{"formula": "K4Pb2S2TeSe", "sg": "Pm", "xc": "r2SCANh+SOC", "remark": "doubtful: it includes the strain energy of another functional's geometry", "formation energy referenced to the P21/m phases of K2PbSSe and K2PbSTe [meV atom⁻¹]": 2.199}